We ran DFT (PBEsol) on Ti4CN3 (Cmmm) (-1% biaxial strain in the (100) plane) and found that its density of states within about 0.2 eV of the Fermi level is 0.345 states/eV per atom, its energy relative to the unstrained cell is 3.890 meV/atom and its mean in-plane stress, positive in tension is -6.510 GPa.

When Ru2Nb2CN3 (I4/mmm) (under 10 GPa) is calculated with r2SCAN meta-GGA, the density of states within about 0.2 eV of the Fermi level is 0.580 states/eV per atom.

We ran DFT (PBE) on PtNi5 (P2/m) (+1.5% uniaxial strain along [010]) and found that its density of states within about 0.2 eV of the Fermi level is 1.663 states/eV per atom, its spin polarisation near the Fermi level is -74.47 %, its largest spin moment on one atom is 0.716 μB, its energy relative to the unstrained cell is 1.602 meV/atom and its uniaxial stress, positive in tension is 3.067 GPa.

We ran r2SCAN+rVV10 on FeSe (P4/nmm) (remark: doubtful) and found that its density of states within about 0.2 eV of the Fermi level is 0.726 states/eV per atom and its mean Fermi velocity is 2.470 10⁵ m/s.

We ran DFT (PBE) on LiY2Si2 (P4/mbm) and found that its density of states within about 0.2 eV of the Fermi level is 0.618 states/eV per atom, its shear modulus (Hill average) is 47.66 GPa, its Young's modulus (Hill average) is 116.1 GPa, its elastic constant C11 is 101.8 GPa, its elastic constant C12 is 39.77 GPa and its elastic constant C13 is 54.83 GPa.

We ran SCAN on NbCu (P-6m2) and found that its density of states within about 0.2 eV of the Fermi level is 0.757 states/eV per atom and its mean Fermi velocity is 5.251 10⁵ m/s.

We ran DFT-LDA on MoCo3GeSi3 (R3) (at 4 GPa) and found that its density of states within about 0.2 eV of the Fermi level is 0.715 states/eV per atom.

We ran DFT-LDA on WReS3Se (P3m1) and found that its density of states within about 0.2 eV of the Fermi level is 0.507 states/eV per atom, its spin polarisation near the Fermi level is 11.07 % and its largest spin moment on one atom is 0.399 μB.

We ran DFT (PBEsol) on Al4NPSb2 (R3m) and found that its density of states within about 0.2 eV of the Fermi level is 0.229 states/eV per atom.

When HfTiRuN3 (P3m1) is calculated with DFT-LDA, the density of states within about 0.2 eV of the Fermi level is 0.399 states/eV per atom.

We ran DFT-LDA on AgTl (P4/mmm) and found that its density of states within about 0.2 eV of the Fermi level is 0.343 states/eV per atom, its shear modulus (Hill average) is 4.16 GPa, its Young's modulus (Hill average) is 12.24 GPa, its elastic constant C11 is 74.58 GPa, its elastic constant C12 is 64.99 GPa and its elastic constant C13 is 71.89 GPa.

We ran DFT (PBEsol) on rock-salt YAs and found that its density of states within about 0.2 eV of the Fermi level is 0.117 states/eV per atom, its shear modulus (Hill average) is 54.02 GPa, its Young's modulus (Hill average) is 133.1 GPa, its elastic constant C11 is 200.2 GPa, its elastic constant C12 is 24.04 GPa and its elastic constant C44 is 38.51 GPa.

When Hf3InN4 (Pm-3m) is calculated with DFT-LDA, the density of states within about 0.2 eV of the Fermi level is 0.305 states/eV per atom.

We ran DFT-LDA on TiIn (R-3m) and found that its density of states within about 0.2 eV of the Fermi level is 1.136 states/eV per atom and its mean Fermi velocity is 2.597 10⁵ m/s.

When L12 PdCu3 is calculated with DFT (PBE), the density of states within about 0.2 eV of the Fermi level is 0.369 states/eV per atom and the mean Fermi velocity is 6.313 10⁵ m/s.

When NbAl (P-6m2) is calculated with rSCAN, the density of states within about 0.2 eV of the Fermi level is 0.577 states/eV per atom and the mean Fermi velocity is 5.289 10⁵ m/s.

When InAlAsBi (P3m1) is calculated with DFT (PBE), the density of states within about 0.2 eV of the Fermi level is 0.168 states/eV per atom and the mean Fermi velocity is 3.317 10⁵ m/s.

When PdAuAgBi (R-3m) is calculated with r2SCAN meta-GGA, the density of states within about 0.2 eV of the Fermi level is 0.319 states/eV per atom.

We ran r2SCAN meta-GGA on Heusler MnPd2Ge (Fm-3m) and found that its density of states within about 0.2 eV of the Fermi level is 0.419 states/eV per atom, its mean Fermi velocity is 7.130 10⁵ m/s, its spin polarisation near the Fermi level is -3.13 % and its largest spin moment on one atom is 4.108 μB.

When AlNbCSi (R3m) is calculated with optB88-vdW, the density of states within about 0.2 eV of the Fermi level is 0.297 states/eV per atom and the mean Fermi velocity is 5.656 10⁵ m/s.

We ran PBE+U on La2RuVO6 (P4/mmm) and found that its density of states within about 0.2 eV of the Fermi level is 0.381 states/eV per atom, its spin polarisation near the Fermi level is 68.15 % and its largest spin moment on one atom is 1.537 μB.

We ran DFT (PBEsol) on Mn3Ni3AsP2 (P-6) and found that its density of states within about 0.2 eV of the Fermi level is 0.630 states/eV per atom, its spin polarisation near the Fermi level is -61.47 % and its largest spin moment on one atom is 2.332 μB.

When CsBa (C2/m) (+1% axial strain in the [010] direction) is calculated with DFT (PBEsol), the density of states within about 0.2 eV of the Fermi level is 1.441 states/eV per atom, the energy relative to the unstrained cell is 0.065 meV/atom and the uniaxial stress, positive in tension is 0.044 GPa.

We ran DFT (PBE) on WMo3 (P2/m) and found that its density of states within about 0.2 eV of the Fermi level is 0.568 states/eV per atom and its mean Fermi velocity is 7.173 10⁵ m/s.